Crystal & Space group & Method & Shear modulus [GPa] & Young's modulus [GPa] \\
\hline
Li2SiTeO6 & Pnn2 & r²SCAN+rVV10 & 99 & 243 \\
Mn2O3 (manganese sesquioxide) & Immm & r²SCAN & 65 & 174 \\
kappa-Co3AlC & Pm-3m & r²SCAN & 122 & 310 \\
CeIr2B2 & Fddd & PBE & 54.2 & 149 \\
VCrSi4 & P4/mmm & r²SCAN & 165 & 388 \\
CaEuS2 & P4/mmm & r²SCAN & 42 & 101 \\
YPt2Si & Cmcm & r²SCAN & 71.2 & 187 \\
TaV2Al3B3 & Cmcm & PBE & 132 & 318 \\